Simulation summary

- interstitial O in a stack of monoclinic HfO2(001) between TaN(001) electrodes, 3.4 Å inside the electrode from interface 1, 7.5×10¹³ per cm²: DFT (r2SCAN) (remark: one site in one model) length of the shortest bond formed by the O atom, with Ta 2.02 Å